Computed values

formula  space group  theory  result
tetragonal SrZrO$_3$  I4/mcm  DFT (r2SCAN)  average electronic dielectric constant 4.25
TiMnCoSi  F-43m  DFT (r2SCAN)  average electronic dielectric constant 28.40
Ag2In2Te3Se  C2  r²SCAN+rVV10 and r²SCAN  average electronic dielectric constant 9.49
InS  I4/mmm  DFT (r2SCAN)  average electronic dielectric constant 11.30
BiMg2O2(AsO4)  Cmcm  DFT (r2SCAN)  average electronic dielectric constant 3.43
CuSi$_2$P$_3$  Cc  DFT (r2SCAN)  average electronic dielectric constant 12.69
HgCdTe2  P-4m2  DFT (r2SCAN)  average electronic dielectric constant 10.70; average static dielectric constant 16.6; average polar optical phonon energy ħω_po 13 meV; mean phonon energy 12 meV
Ca$_3$GeO  Pnma  DFT (r2SCAN)  average electronic dielectric constant 12.95
Sr$_3$(BO$_3$)$_2$  R$\bar{3}$c  DFT (r2SCAN)  average electronic dielectric constant 2.90; average static dielectric constant 9.5; average polar optical phonon energy ħω_po 52 meV; mean phonon energy 55 meV
AuScS$_2$ (gold scandium sulfide)  R3m  DFT (r2SCAN)  average electronic dielectric constant 9.89
Bi4Ti3O12  I4/mmm  DFT (r2SCAN)  average electronic dielectric constant 6.92
Ga$_4$SnSb$_2$Se  I$\bar{4}$2m  r²SCAN+rVV10 and r²SCAN  average electronic dielectric constant 15.45